crystal  space group  method  remark  formation enthalpy [eV atom⁻¹]  experiment
Ca₄SSe₃  No. 65  DFT-r2SCAN  -  -2.36  -
ZrAuGe₂  No. 129  MACE-MPA-0 (machine-learned potential)  -  -0.45  -
MgHgSn₂As₄  No. 82  DFT-HSE06  -  -0.24  -
PtV₂S₄Se₂  No. 12  BEEF-vdW  -  -0.63  -
TaWN  No. 157  DFT-PBEsol  -  -0.62  -
Sr₃P₂  No. 164  AM05  doubtful: it includes the strain energy of another functional's geometry  -1.01  Sr3P2 (phase not stated): formation enthalpy -152 kcal/mol (298 K)
In₂Al₃GaP₄Sb₂  No. 8  PET-OMat-S (machine-learned potential)  -  -0.26  -
Ta3W2Co  P4/mmm  RPA@r2SCAN  -  -0.07  -
Cs₄BeAs₂  No. 166  SG4  -  -0.33  -
WNi₃Pd  No. 8  SevenNet-0 (machine-learned potential)  doubtful: it relaxed to a cell whose proportions differ from the given one's by over 8%  -0.14  -
Ti₃Ge  No. 221  DFT-r2SCAN  -  -0.43  -
BaAu₂ZnGa  No. 119  DFT-HSE06  doubtful: it includes the strain energy of another functional's geometry  -0.53  -
Ca₄Cd₄Si₃Ge  No. 107  DFT-PBEsol  -  -0.39  -
Ga₅Al₂SbAs₆  No. 160  DFT-PBEsol  -  -0.30  -
Sr3BAsO3  P63/mmc  DFT (LDA)  doubtful: it includes the strain energy of another functional's geometry  -2.61  -
AuGaSe2  I-42d  DFT-PBEsol  -  -0.29  -
low-temperature orthorhombic NaCN  Pmmn  vdW-DF-cx  -  -0.27  NaCN (III): formation enthalpy -90.7 kJ/mol (298.15 K, solution calorimetry)
Ca₆Te₂Se₃  No. 12  MACE-MPA-0 (machine-learned potential)  -  -1.64  -
In3Al2NP4  R3m  SCAN+rVV10  doubtful: it includes the strain energy of another functional's geometry  -0.41  -
MgGeN₂  No. 166  PET-OMAD-S (machine-learned potential)  -  -0.52  -
ZrPdNiSi₂  No. 119  SevenNet-0 (machine-learned potential)  -  -0.78  -
Hg3PbS4  P-43m  DFT (LDA)  -  -0.35  -
LaPdCuGa  No. 160  MACE-MPA-0 (machine-learned potential)  -  -0.59  -
Ca₃In₂As₄  No. 12  optB88-vdW  doubtful: it includes the strain energy of another functional's geometry  -0.83  -
GeV₂S₄Se₂  No. 164  rVV10  -  -0.63  -
VTaAl6  P4/mmm  DFT-HSE06  doubtful: it includes the strain energy of another functional's geometry  -0.38  -
Mg2GeO4  Fd-3m  RPA@r2SCAN  -  -2.65  -
Ti₃Ru₂Au  No. 123  DFT-HSE06  -  -0.72  -
YZrFeAl₃  No. 160  DFT-HSE06  doubtful  -0.44  -
TiVGe  No. 139  vdW-DF-C09  doubtful: it includes the strain energy of another functional's geometry  -0.61  -
SrAgI₆  No. 2  rev-vdW-DF2  doubtful: it includes the strain energy of another functional's geometry  -0.96  -
BaCuYSe3  P21/m  vdW-DF3-opt1  doubtful: it includes the strain energy of another functional's geometry  -1.62  -